Simulation summary

(110)-oriented orthorhombic nickel manganese oxide Ni2Mn3O8 surface (Pmn21, No. 31) by r2SCAN+U+rVV10 → surface energy σ 1.82 J m-2
chalcopyrite LiInSe2 (I-42d), (110) surface by r2SCAN+rVV10 → surface energy σ 0.56 J m-2
(100)-oriented orthorhombic TiSiO4 surface (Cmmm, No. 65) by DFT-r2SCAN → surface energy σ 0.91 J m-2
Mg4CdAl3Cr4S16 (P2/m), (110) surface by DFT-r2SCAN → surface energy σ 0.53 J m-2
(112)-oriented orthorhombic Hf-Nb-Re compound HfNb2Re surface (Immm, No. 71) by DFT-r2SCAN → surface energy σ 2.42 J m-2
(01-12)-oriented rhombohedral sodium bismuth iron oxide NaBi2FeO6 surface (R3, No. 146) by r2SCAN+U (remark: may be polar) → surface energy σ 0.78 J m-2
Sr3WO6 (P21/c), (001) surface by DFT-r2SCAN → surface energy σ 0.97 J m-2
(011)-oriented orthorhombic zirconium iron silicide Zr3Fe4Si4 surface (Immm, No. 71) by DFT-r2SCAN → surface energy σ 2.03 J m-2